{"formula": "Ga/P co-substituted Hf0.5Zr0.5O2 (monoclinic, P21/c) with cation fractions of 6.25% and 6.25%, respectively", "case": "σ = 0, single SQS configuration, Hf14Zr14Ga2P2O64", "xc": "DFT-r2SCAN", "remark": "not checked against measurements", "shortest axis of the pseudocubic unit cell [Å]": 5.100, "bpc (apc ≤ bpc ≤ cpc) [Å]": 5.158, "largest of the three pseudocubic cell lengths [Å]": 5.364}
{"formula": "CH4 on clean NiO(100)", "case": "0.73 intact molecules per nm²", "xc": "RPBE-D3//r2SCAN+rVV10", "remark": "not checked against measurements; no Hubbard U", "energy of adsorption, negative when adsorption is favorable [eV]": -0.22}
{"formula": "diamond (carbon)", "case": "substitutional nickel atom (NiC), charge +1, spin 1/2, about C2v symmetry, nucleus: Ni with 4 C at 1.75 to 1.78 Å, part of the defect and with the most spin", "xc": "DD-PBE0 on HSE06 geometries", "remark": "transition-metal guests' couplings missed their lab check; the orbital term is left out, and may be large", "⁶¹Ni anisotropic hyperfine interaction constant b (A∥ = a + 2b) [MHz]": -46.5}
{"formula": "diplatinum silicide (Pt2Si)", "sg": "I4/mmm, tetragonal", "case": "cleavage fracture on (110) planes, interlayer spacing 1.39 Å at the cut, Pt termination on one face and Si on the other", "xc": "DFT-r2SCAN", "remark": "not checked against measurements", "relaxed W_sep (1×1 cell, total for the two surfaces) [J m-2]": 4.14, "unrelaxed cleavage energy (total for both faces) [J m-2]": 4.36, "ideal cleavage strength (rigid separation) [GPa]": 31.4, "separation δ at maximum traction [Å]": 0.38, "unrelaxed cleavage energy per broken bond [eV]": 0.75}
{"formula": "elementary step CHCHC* → CHC* + CH* over Al/Cu-terminated CuAl2(101) (θ phase)", "xc": "harmonic transition-state theory on r2SCAN+rVV10//rev-vdW-DF2", "remark": "the same calculation in rev-vdW-DF2 missed its lab check on barriers", "200 °C forward rate constant, log10(k/s⁻¹)": -2.2, "300 °C forward rate constant, log10(k/s⁻¹)": 0.5, "400 °C forward rate constant, log10(k/s⁻¹)": 2.4, "log10 of the reverse rate coefficient in s⁻¹ per surface site at 300 °C, for unit coverages of the reacting species": 7.2}
{"formula": "Te-doped InN (P63mc, 6.25% of N sites substituted, 2.0×10²¹ cm⁻³)", "case": "periodic charge-neutral doping, pristine r2SCAN lattice constants, SOC not included", "xc": "LAK on r2SCAN geometries", "remark": "the same calculation in HSE06 missed its lab check", "calculated band gap change of the undoped host at the same electron concentration in a jellium background [eV]": -0.041, "increase in the absorption threshold energy on adding the same number of electrons to the undoped host in jellium [eV]": 2.250, "optical effective mass of the undoped host with the same number of electrons added in a jellium background [m0]": 0.556, "unscreened plasma frequency of the undoped host with the same number of electrons in a jellium background [eV]": 2.23}
{"formula": "gas-phase protolysis Si(CH3)4 + CH3C(O)OH → Si(CH3)3(OC(CH3)(O)) + CH4", "xc": "transition-state theory with Eckart tunneling on ωB97M-V//ωB97X-D3(BJ)", "remark": "this method missed its lab check on rates", "log10(k∞/cm³ molecule⁻¹ s⁻¹) at 100 °C": -37.8, "log10(k∞/cm³ molecule⁻¹ s⁻¹) at 200 °C": -33.0, "log10(k∞/cm³ molecule⁻¹ s⁻¹) at 300 °C": -29.9, "log10(k∞/cm³ molecule⁻¹ s⁻¹) at 400 °C": -27.6}
{"formula": "a-Si:H (10% H, H12Si108 cell)", "case": "reaction Si-H + HCl → Si-Cl + H2 of one molecule with one Si-H bond, at a single 1.49 Å bond chosen to give a low transition state, with the attacked Si bonded to H at 1.49, Si at 2.40, Si at 2.44 and Si at 2.47 Å and the departing H bonded to 1 Si", "xc": "PBE0-D3(BJ) on r2SCAN+rVV10 geometries", "remark": "barely checked against measurements; a learned potential made the glass; other bonds change too; some cells of the glass have a lower form; probably about 0.2 eV too low, to judge by coupled cluster on molecules; the highest of 2 saddles; a higher saddle may lie on the way", "saddle-point energy (isolated molecule + pristine glass taken as zero) [eV]": 0.57}
{"formula": "CH2CHCC on the Si/Ti-terminated C54 TiSi2(131) surface (a < b < c setting)", "xc": "rev-vdW-DF2", "remark": "this method missed its lab check", "ΔE_form (ref. CH4(g) and H2(g)) [eV]": 3.91}
{"formula": "amorphous 1:2:1 indium-gallium-zinc oxide", "case": "O atom (bonded to 2 Ga and 1 Zn; 3.91 Å from the defect) at an O vacancy (charge +2; the missing O was bonded to 2 In, 1 Ga and 1 Zn; nearest metals In at 2.3 Å, In at 2.5 Å, Ga at 2.5 Å, Zn at 2.5 Å and In at 3.3 Å)", "xc": "LAK on r2SCAN geometries", "remark": "such values missed their lab check; a learned potential made the glass", "C_Q (e²qQ/h) of ¹⁷O [MHz]": 4.51}
{"formula": "neutral Lu atom interacting with a neutral Hg atom in vacuum", "case": "lowest-energy electronic solution found, vs. two non-interacting atoms", "xc": "scalar-relativistic Hartree-Fock", "remark": "not checked against measurements", "pair potential V(r) at r = 1 Å [eV]": 309.0, "pair potential V(r) at r = 1.1 Å [eV]": 195.5, "pair potential V(r) at r = 1.2 Å [eV]": 126.7, "pair potential V(r) at r = 1.3 Å [eV]": 83.83, "pair potential V(r) at r = 1.4 Å [eV]": 56.41, "pair potential V(r) at r = 1.5 Å [eV]": 38.54}
{"formula": "gaseous SnF(OH)", "case": "name: fluoro(hydroxo)tin", "xc": "binary-encounter-Bethe (BEB) theory on G0W0 levels//ωB97X-D3(BJ)", "remark": "not checked against measurements", "electron-impact ionization rate constant (Maxwellian EEDF, Te = 2 eV) [m³/s]": 1.2e-16, "electron-impact ionization rate constant (Maxwellian EEDF, Te = 3 eV) [m³/s]": 1.2e-15, "electron-impact ionization rate constant (Maxwellian EEDF, Te = 5 eV) [m³/s]": 8.2e-15, "electron-impact ionization rate constant (Maxwellian EEDF, Te = 10 eV) [m³/s]": 4.5e-14}